Calculations on electrons in MgNb2O6 [Pbcn] with r²SCAN+SOC (remark: The electrons are so heavy that they may hop rather than move in bands, which the calculation assumes) yield a peak thermoelectric power factor per relaxation time at 300 K of 10 ×10¹⁰ W/(m K² s), a peak thermoelectric power factor per relaxation time at 600 K of 11 ×10¹⁰ W/(m K² s) and a peak thermoelectric power factor per relaxation time at 900 K of 9.7 ×10¹⁰ W/(m K² s). With r2SCAN, we obtain for Sr2VO3(PO4) [Cm] an average on-site force constant of Sr of 120 N/m, an average on-site force constant of V of 825 N/m, an average on-site force constant of P of 972 N/m and an average on-site force constant of O of 290 N/m.